Simulation summary

Q: What does HSE06-D3(BJ)//r2SCAN+rVV10 give for the reaction [C4H10O3Si]H* + Ru(EtCp)2 → [C4H10O3Si]Ru(EtCp)* + EtCpH (Ru(EtCp)2 = bis(ethylcyclopentadienyl)ruthenium) at a full inhibitor layer of butyltrihydroxysilane (bound by Si(nBu)(OH)3 → SiC4H11O3* + H*; 2.8 per nm²), less one molecule per cell, on methylated a-SiO2 slab modeling SiOCH, bearing 2.8 Si-CH3 groups and 1.4 OH groups per nm² (in-plane cell area 1.45 nm²) (remark: not checked against measurements; one patch of a glass that a learned potential made; the separated products may be too high; the slab may have a lower form)?
A: The reaction energy from the separated reactants to the separated products is 1.77 eV.